Computed values

1. hexagonal silicon carbide (P6_3mc, no. 186), substitutional V on the Si site at a pure-edge threading dislocation (b = a), 4H crystal, dislocation running along [0001], b = 1/3⟨11-20⟩, plane of glide (1-100), energetically preferred core of those found, line coverage of one defect per 10.1 Å: r2SCAN meta-GGA (remark: this method missed its lab check in Si; an electronic state is unsure; may not be converged with the cell's size; a better reconstructed core would probably bind less) defect–dislocation binding energy at EF = EV + 0.69 eV, positive for attraction 2.29 eV, defect–dislocation binding energy at EF = EV + 1.38 eV, positive for attraction 2.65 eV